DFT results

## P on the Si site at the coincidence interface between tetragonal MoSi2(110) and Ti-terminated TiN(111), Γ = 1/0.71 atoms/nm², 4:9 interface supercell, twisted by 0.1°, TiN lattice strained 0.9% and 0.6%
DFT (r2SCAN) results
remark: not checked against measurements; an idealized interface, with no sites tried inside the TiN; the conductor would break within itself first
free-surface segregation energy from a substitutional site in bulk MoSi2 (negative if bound), solute on the MoSi2 fracture surface: -0.38 eV

## C replacing Si at the coincidence heterointerface of the tetragonal polymorph of MoSi2, (110) face, and the Ta-terminated (0001) face of WC-prototype TaN, Γ = 1/0.71 atoms/nm², 4:9 interface supercell, twisted by 0.1°, TaN lattice strained 2.8% and 2.5%
DFT (r2SCAN) results
remark: not checked against measurements; an idealized interface, with no sites tried inside the TaN; the host has moments that may be an artifact; the conductor would break within itself first
free-surface segregation energy from a substitutional site in bulk MoSi2 (negative if bound), solute on the MoSi2 fracture surface: -1.58 eV